DFT results

Calculations on the reaction SiHCl3* → SiHCl2* + Cl* on Si-terminated C54-TiSi2(111) precovered with 10.3 Cl per nm² (1.36 nm² surface supercell) with rev-vdW-DF2 (remark: this method missed its lab check on clean surfaces' barriers; the surface itself rearranges; the layer rearranges into a lower form than its reference; the layer has a lower arrangement that the search missed; counts from the reactant's rearranged layer; the top may be too high, as its layer is in a higher form than the reactant's; may include a further rebuilding of the surface) yield an activation barrier from the adsorbed reactant of 2.27 eV.

With optB88-vdW//rev-vdW-DF2, we obtain for the reaction HCOOH* → CHOH* + O* on Ru(0001) precovered with 2.9 CH2CHCH2 per nm² (1.02 nm² cell) (remark: the same calculation in rev-vdW-DF2 missed its lab check on clean surfaces' barriers) an activation barrier from the adsorbed reactant of 0.72 eV and an energy of the transition state less that on the clean surface, both relative to the gas of 0.06 eV.